Compound	Space group	Case	Functional	Remark	Result
MgO	Fm-3m	B on Mg's site next to Na on Mg's site, charge 0	r²SCAN	-	Bader charge on a single Mg atom at 3.8 Å from the defect centre 1.67 e; Bader charge on a single O atom at 3.8 Å from the defect centre -1.64 e; Bader charge on a single O atom at 3.9 Å from the defect centre -1.64 e; Bader charge on a single Mg atom at 4.1 Å from the defect centre 1.67 e; Bader charge on a single Mg atom at 4.5 Å from the defect centre 1.67 e
dimolybdenum nitride	I41/amd	diffusion of interstitial germanium	r²SCAN	-	Bader charge of Ge in the lowest-energy configuration -0.59 e; local magnetic moment on Ge in the most stable configuration 0 μB; ground-state relaxation volume 18.8 Å³; d_min(Ge-Mo) in the lowest-energy configuration 2.32 angstrom; d_min(Ge-N) in the lowest-energy configuration 2.89 angstrom
SiHCl3(ads) → SiCl3(ads) + H(ads) on Si-terminated tetragonal WSi2(112), CH3-precovered at 4.8 nm⁻²	-	in-plane cell area 1.24 nm²	optB88-vdW//rev-vdW-DF2	the same calculation in rev-vdW-DF2 missed its lab check on clean surfaces' barriers; the layer rearranges into a higher form than its reference, and a lower one may exist	activation energy (Ea) relative to the adsorbed reactant state 1.52 eV; apparent activation energy relative to the gas-phase reactant 1.14 eV
monoclinic HfO2	P21/c	Nb on Hf's site next to interstitial F, charge 0, atom: O with 1 Nb at 1.95 Å and 2 Hf at 2.11 to 2.15 Å, 1.9 Å from the defect	PBEsol ΔSCF on r2SCAN geometries	such values missed their lab check	oxygen 1s core-electron binding energy minus its value at the same site in the defect-free lattice 0.31 eV; O 1s XPS chemical shift vs. the mean of all oxygen sites in the defect-free crystal 0.07 eV
am-SiO2 with 4.1 F per nm² of surface	-	etch step (*O)3SiF + H(g) → (*O)2SiHF + *O• (H• breaking the Si-O back bond, from the Si side), 1.45 nm² cell, Si site starting with one 1.56 Å bond to F and 1.61, 1.62 and 1.63 Å bonds to O	transition-state theory on HSE06-D3(BJ)//r2SCAN+rVV10 with a CCSD(T) cluster correction	this method missed its lab check on barriers; one patch of a glass that a learned potential made; one site of one small amorphous model; semilocal DFT tends to lower or remove radicals' barriers; the surface is metastable, as it has a lower form	log10(rate/s⁻¹) per free site, from the gas at 1 Torr and 25 °C -46.6; log10(rate/s⁻¹) per free site, from the gas at 1 Torr and 250 °C -24.4; log10(rate/s⁻¹) per free site, from the gas at 1 Torr and 600 °C -12.6
nitrided SiO2 film on the polar 4H-SiC surfaces	-	O vacancy with added H (charge +1; 0.8 Å into the amorphous SiO2 from the interface at the Si face (0001) of 4H-SiC; nearest its centre are H at 0.1 Å, Si at 1.7 Å and Si at 1.7 Å) in a stack	PBEsol on HSE06 geometries	atoms' shifts narrowly missed their lab check; one small model of the interface; a lower structure may be missing	change in Si 2p binding energy on introducing the defect (initial-state model, single atom, lower in value of 2 kinds of site 1.7 Å from the defect centre) 1.04 eV; defect-induced chemical shift of the silicon 2p binding energy (initial state, one atom, higher-valued of 2 environments at 1.7 Å from the defect centre) 1.20 eV; defect-induced O 1s core-level binding energy shift (initial-state approximation, mean of 2 atoms at 2.5 Å from the defect centre) 1.08 eV; defect-induced initial-state N 1s core-level shift for one atom 2.7 Å from the defect center 0.99 eV; defect-induced C 1s core-level binding energy shift (initial-state approximation, mean of 2 atoms at 2.8 Å from the defect centre) 0.79 eV; defect-induced initial-state C 1s core-level shift for one atom 2.9 Å from the defect center 0.77 eV
amorphous In-Ga-Zn-O (In:Ga:Zn = 2:1:1)	-	Ga atom (bonded to 4 O; 3.49 Å from the defect) at an O vacancy (charge 0; the missing O was bonded to 3 In and 1 Zn; nearest metals In at 1.8 Å, Zn at 2.1 Å, In at 2.3 Å, In at 2.3 Å and Ga at 3.3 Å)	r²SCAN	such values missed their lab check; a learned potential made the glass	NQCC C_Q for Ga-71 17.7 MHz; quadrupole asymmetry parameter η 0.20
I* on O-precovered, Ni/Si-terminated NiSi(111) (10.4 O/nm²)	-	in-plane cell area 1.54 nm²	rev-vdW-DF2	the surface itself rearranges; the layer rearranges into a lower form than its reference; the layer has a lower arrangement that the search missed; may include a further rebuilding of the surface	closest I(ads)–Si(surf) contact 2.65 angstrom
InAs	F-43m	in shear on (111) along [-1-12], other stresses relaxed	r²SCAN	-	true shear stress τ at γ = 21% 5.58 GPa; true shear stress τ at γ = 24.5% 6.24 GPa; true shear stress τ at γ = 28% 6.77 GPa; true shear stress τ at γ = 31.5% 6.96 GPa; true shear stress τ at γ = 35% 6.90 GPa; true shear stress τ at γ = 38.5% 6.41 GPa
IGZO	P2/m	N_O–Li_Zn, cation-ordered structure, O site coordinated by 2 Ga + 2 Zn, average distance 1.99 Å, total magnetic moment 1 μB for q = +3 and 2 μB for q = +2, metastable configuration for q = +2	DD-r2SCAN	one charge is never the lowest (negative U)	(+3/+2) triple donor level above the valence band 3.02 eV; (+3/+2) triple donor level below the conduction band 1.06 eV
Al2SbAs	P-4m2	interstitial Cl, an ordered alloy	r2SCAN+rVV10	-	shortest Cl–Al bond length, q = +1 2.26 angstrom
gallium arsenide	-	Se_As–O_As, charge +1, spin 1/2, about Cs symmetry, nucleus: As with 4 Ga at 2.45 to 2.47 Å, 10.24 Å from the atom with the most spin	PBEsol on HSE06 geometries	this charge is never the stable one; the isotropic part lacks core polarization; in a test radical the isotropic part was over 25% off the all-electron value	⁷⁵As isotropic hyperfine coupling constant a_iso 12.3 MHz; b(⁷⁵As) (anisotropic hf term, A∥ = a + 2b) 2.28 MHz
the gas-phase reaction [RhCl(PF3)2]2 → 2 RhCl(PF3)2	-	-	ωB97M(2)//PBE0-D3(BJ)	not checked against measurements	reaction enthalpy for dissociation at 298 K 269.5 kJ mol⁻¹
pristine (001) facet of C54-type TiSi2	-	Cl atom (bonded to Mo) of intact adsorbed MoOCl4, adsorbed at a surface density of 0.64 × 10¹⁴ per cm²	r2SCAN+rVV10	the thin slab distorts; the surface is metastable, as it has a lower form; partly dissociated, with a bond stretched by over 18%; at best metastable, as a reacted form is lower	Cl-Mo bond distance 2.36 angstrom; z coordinate relative to the highest non-hydrogen atom of the slab without adsorbate 4.3 angstrom
diamond(100)-(2×1), with one H on each dimer atom	-	surface C atom (bonded to 3 C, and to O of the adsorbate; level with the adsorbate-free surface's top heavy atom) beside reacted atomic O (turned into OH (with H from the slab, on C)), adsorbed at a surface density of 0.99 × 10¹⁴ per cm²	r2SCAN ΔSCF on r2SCAN+rVV10 geometries	other products may be lower	binding energy Eb of the carbon 1s level with respect to the vacuum level of the surface without adsorbates (calibrated to one measured line) 289.88 eV; C 1s chemical shift referenced to the substrate's own C 1s line 1.58 eV; C 1s initial-state shift vs. the substrate line 1.41 eV; relaxation contribution to the C 1s chemical shift with respect to the substrate peak 0.17 eV
unmodified AlN (10-10) surface	-	ordered monolayer of the carboxylic acid C3H6O2 (R-COOH → RCOO* + H*, R = ethyl, H* on a surface anion)	BEEF-vdW on rev-vdW-DF2 geometries	this kind of calculation missed its lab check	surface coverage that minimizes the energy per molecule (out of 2.59, 3.24 and 4.32) 3.24 molecules/nm²
t-phase Hf0.25Zr0.75O2 (P42/nmc) with 6.25% Gd (cation-site basis) and 1.56% compensating O vacancies (O-site basis)	-	fully relaxed Zr23Hf7Gd2O63 supercell, one special quasi-random structure	r2SCAN+rVV10	-	density 7.180 g/cm^3; effective polar optical phonon frequency 220 cm^-1
N-vacancy defect near the interface between Si3N4 and Si(111)	-	z = 3.2 Å into a-Si3N4 (z = 0 at interface 1), bonding neighbors: 3 Si	HSE	one site in one model; this method missed its lab check	thermodynamic transition level ε(+1/0) relative to the Si valence band maximum 0.30 eV; thermodynamic transition level (+1/0), energy below the conduction band minimum of Si 0.83 eV; trap energy ET − EV for the +1/0 transition, with respect to the a-Si3N4 valence band 1.77 eV; Ec − E(+1/0), amorphous Si3N4 2.67 eV; thermodynamic transition level ε(0/-1) relative to the Si valence band maximum 0.90 eV; thermodynamic transition level (0/-1), energy below the conduction band minimum of Si 0.22 eV
fluorinated α-Al2O3(0001), with 15.3 F per nm²	-	ligand transfer F* + AlH(CH3)2 → H* + AlF(CH3)2, which hands H to a top Al atom (originally bonded to 3 O and 3 F), 1.37 nm² cell	rev-vdW-DF2//r2SCAN+rVV10	not checked against measurements	pre-reaction adsorption energy, negative for a bound state -0.32 eV; energy change of reaction, separated reactants to products after desorption 0.10 eV; energy of the adsorbed products relative to the separated reactants, before desorption -0.21 eV; desorption energy of the volatile product 0.31 eV
reaction Ru(cymene)(tmm)* + O* → Ru(cyclo[C(CH(CH3)2)CHCHC(CH2)CHCH])(tmm)* + OH* on Ru(0001) precovered with 5.0 O per nm²	-	1.59 nm² cell, cymene: p-cymene, tmm: trimethylenemethane	harmonic transition-state theory on rev-vdW-DF2	this method missed its lab check on clean surfaces' barriers; may be too fast, as any rise to the separated fragments isn't counted	log10 of the forward rate constant in s⁻¹ at 200 °C, per site at unit coverages 1.7; log10 of the forward rate constant in s⁻¹ at 300 °C, per site at unit coverages 3.7; log10 of the forward rate constant in s⁻¹ at 400 °C, per site at unit coverages 5.1
Zn2SnO4 (P4122) with 25% Ta substitution for Sn (3.1×10²¹ cm⁻³)	-	periodic dopants in charge state q = 0, undoped lattice parameters from r2SCAN, w/o SOC	LAK on r2SCAN geometries	the same calculation in HSE06 missed its lab check	Burstein–Moss shift ΔEBM (undoped host, rigid bands, same electron concentration) 1.902 eV; optical mass for the same number of electrons added to the frozen bands of the undoped host 0.575 m₀; unscreened ħω_p (undoped host, rigid bands, same electron concentration) 2.72 eV
amorphous oxide of Ga and Zn in the atomic ratio 1:2	-	Ga atom (bonded to 4 O; 3.42 Å from the defect) at an O vacancy holding two H (charge +2; as one H on metal and a hydroxyl; the missing O was bonded to 4 Zn; nearest metals Zn at 1.8 Å, Zn at 1.9 Å, Zn at 2.1 Å, Zn at 2.4 Å and Zn at 3.4 Å)	HSE06 on r2SCAN geometries	such values missed their lab check; a learned potential made the glass; the sign means little, as η is near 1	NQCC C_Q for Ga-71 -12.1 MHz
iridium	Fm-3m	interstitial-interstitial H–N complex, supercell, N_sites = 108	r²SCAN	not checked against measurements; only an order of magnitude, with no vibrational entropy	base-10 logarithm of the mass-action constant for pair formation at 100 °C (dilute solution, concentrations per host atom) 1.8; base-10 logarithm of the mass-action constant for pair formation at 400 °C (dilute solution, concentrations per host atom) 1.5
clean Rh(111)	-	surface Rh atom (bonded to 9 Rh, and to 2 C of the adsorbate; 0.2 Å above the adsorbate-free surface's top heavy atom) beside intact adsorbed Pt(MeCp)Me3, adsorbed at a surface density of 1.01 × 10¹⁴ per cm²	RPBE ΔSCF on r2SCAN+rVV10 geometries	its lab check passed, but had no case like this; partly dissociated, with a bond stretched by over 18%	Rh 3d5/2 core-level binding energy (CLBE, Fermi-level reference, aligned to one measured peak) 307.23 eV; Rh 3d5/2 chemical shift referenced to the substrate's own Rh 3d5/2 line 0.01 eV
gaseous InMe2(NHMe)	-	name: dimethyl(methylamido)indium	G0W0@ωB97X-D3(BJ)//ωB97X-D3(BJ)	-	EB of occupied level 1 (numbered from the HOMO, degenerate levels grouped) 8.2 eV
silicon	-	F_i–S_Si, charge 0, spin 1/2, about Cs symmetry, nucleus: Si with 1 S at 2.31 Å and 3 Si at 2.33 to 2.36 Å, 3.96 Å from the atom with the most spin	PBEsol on HSE06 geometries	probably depends on the cell's size; sensitive to the k-mesh	N↑ − N↓ in the atom's Voronoi cell 0.048 electrons
O at an interstitial site in amorphous In-Ga-Zn oxide (In:Ga:Zn = 3:1:2 at. ratio)	-	site hosting a peroxo group at defect charge 0, one O neighboring Zn at 1.93 Å and In at 2.44 Å, its partner three In at 2.27, 2.31 and 2.32 Å, Fermi level at the bottom of the conduction band, with respect to 1/2 O2	HISS	a learned potential made the glass; not checked against measurements, and a related check on crystals missed; one site in one model	E_form, charge state 0 1.17 eV
Pb at the coincidence interface of Mo(001) with TiN(001)	-	substituting for Mo 1.2 Å from the interface plane, one solute atom per 0.79 nm², matched at 8:9 surface cells, rotated by 45°, TiN strained by -0.7% and -0.7%	r²SCAN	not checked against measurements; an idealized interface, with no sites tried inside the TiN	segregation energy from substitutional solution in bulk molybdenum (negative when the solute is bound) -1.18 eV
gaseous PH2(SMe)	-	name: (methanethiolato)phosphine	G0W0@ωB97X-D3(BJ)//ωB97X-D3(BJ)	-	EB of occupied level 7 (numbered from the HOMO, degenerate levels grouped) 19.2 eV
amorphous In-Ga-Zn-O (In:Ga:Zn = 3:2:1)	-	Ga atom (bonded to 4 O; to 5 O without the defect; 3.50 Å from the defect) at an O vacancy holding two H (charge 0; as two H on metals; the missing O was bonded to 2 In and 2 Ga; nearest metals Ga at 1.6 Å, Ga at 1.9 Å, In at 2.9 Å, In at 3.4 Å and In at 3.5 Å)	HSE06 on r2SCAN geometries	such values missed their lab check; a learned potential made the glass; includes a lasting rearrangement of the glass	NQCC C_Q for Ga-71 25.1 MHz
RhCl3 + GeH4 → RhH(GeH3)Cl3 (gas phase, oxidative addition)	-	-	transition-state theory with Eckart tunneling on ωB97M-V//ωB97X-D3(BJ)	this method missed its lab check on rates; a ground state's spin is unsure; part of the path wasn't followed, so the barrier may be higher; overstated, as the saddle lies below the reactants; may be far slower at low pressure	log10 of the bimolecular rate constant in cm³/(molecule·s) at 100 °C (high-pressure limit) -9.7; log10 of the bimolecular rate constant in cm³/(molecule·s) at 200 °C (high-pressure limit) -10.2; log10 of the bimolecular rate constant in cm³/(molecule·s) at 300 °C (high-pressure limit) -10.7; log10 of the bimolecular rate constant in cm³/(molecule·s) at 400 °C (high-pressure limit) -11.0
the transition state of the gas-phase protolysis Ir(CH2CHCHCH2)Cp + CH3OH → Ir(CH2CHCHCH2)(CH3O) + CpH	-	singlet path	ωB97X-D3(BJ)	-	length of the developing hydrogen–carbon bond 1.39 angstrom; BO_Mayer(H–C) of the forming bond 0.50